According to harmonic transition-state theory on r2SCAN+rVV10//rev-vdW-DF2, the reaction Cu(P(CH3)3)(acac)* → Cu(CH3C(O)CHC(CH2)O)(P(CH3)3)* + H* on Al-terminated θ-CuAl2(001) (acac: acetylacetonate) (remark: the same calculation in rev-vdW-DF2 missed its lab check on barriers; a bond is so stretched that an adsorbate may be little more than its pieces; a reactant or product has no intact minimum) has a lg(k_fwd/s⁻¹) at 200 °C of -4.3, a lg(k_fwd/s⁻¹) at 300 °C of -1.2 and a lg(k_fwd/s⁻¹) at 400 °C of 0.9.